Calculated properties

PBEsol+U predicts that SnZn3Zr4O12 [Im-3] (on the lattice of SnZn3Ti4O12) has a computed bandgap of 3.41 eV. PBEsol gives CrMn2Ni3P3 [Amm2] (biaxially strained by -1% in the (010) plane) an average volume per atom of 11.0 Å³/atom. r2SCAN gives B3P2As [I-4m2] ([100] axis strained uniaxially by -1%) a computed minimum vertical band gap of 1.239 eV. LDA predicts that NbWS4 [P-6m2] (under +3.38% shear between [1-100] and [11-20]) has an average DOS within approximately ±0.2 eV of the Fermi level of 0.423 states/eV per atom. PBE+D4 gives HgAs2O6 [P-31m] (+2.25% biaxial strain in the (0001) plane) a lowest optical-branch frequency at the BZ center (negative for an imaginary mode) of 94.22 cm^-1. PET-OMAD-S+D3(BJ) (machine-learned potential) predicts that β-silver sulfide iodide has a formation energy per atom of -0.08 eV atom⁻¹. SevenNet-0 (machine-learned potential) gives Sn2InAl3O8 [Cm] an incompressibility of 65 GPa. LDA gives hafnium silicate [P-421m] an electron band mass of 1.30 m₀.